{"formula": "Si27C18O45H54 model of porous organosilicate glass (SiCOH) with two methyls for every three silicon atoms", "case": "reaction Si-O + HBr → Si-Br + H-O of one molecule with one Si-O bond, at one 1.64 Å bond picked for a low transition state, with the attacked Si bonded to 3 O and 1 C, and the leaving O to 2 Si at an angle of 128° to the bond", "xc": "transition-state theory on r2SCAN+rVV10", "remark": "not checked against measurements; the glass is a bond-switching model; may be several orders of magnitude too high; rough, as the saddle's unstable mode wasn't resolved; no tunnelling or back reaction", "log10 of the reaction rate constant k in s⁻¹ at 25 °C, starting from the molecular precursor state beside the bond": -7.6, "reaction rate per bond at 25 °C in equilibrium with a gas reservoir at 1 bar (log10 of the value in s⁻¹)": -9.5}
{"formula": "gas-phase reaction SiH2F2 → SiF2 + H2", "xc": "transition-state theory on PBE0-D3(BJ) with Lindemann falloff", "remark": "the same calculation in ωB97M-V missed its lab check on main-group rates", "log10(k_uni/s⁻¹) at 300 °C, 100 Pa N2 buffer gas": -17.9}
{"formula": "gas-phase reaction AlH2(hfac) → Al(hfac) + H2", "case": "hfac: hexafluoroacetylacetonate", "xc": "transition-state theory on r2SCAN-D4//ωB97M-V with Lindemann falloff", "remark": "the same calculation in ωB97M-V missed its lab check on main-group rates; the program warned about an electronic state", "log10(k_uni/s⁻¹) at 300 °C, 100 Pa N2 buffer gas": -13.9}
{"formula": "the gas-phase reaction CH3CH2I → C2H4 + HI", "xc": "transition-state theory on r2SCAN-D4//PBE0-D3(BJ) with Lindemann falloff", "remark": "the same calculation in ωB97M-V missed its lab check on main-group rates", "log10(k_uni/s⁻¹) at 300 °C, 100 Pa N2 buffer gas": -4.6}